trigonal BiKRbF6 in P-31c, No. 163 by r²SCAN shifted to the HSE06 gap → theoretical onset energy in excess of the band gap E_g 0.09 eV, energy at which direct absorption first reaches 10 per micrometre 1.64 eV, ideal solar cell efficiency η (thickness L = 0.5 μm, direct absorption) 2.5 %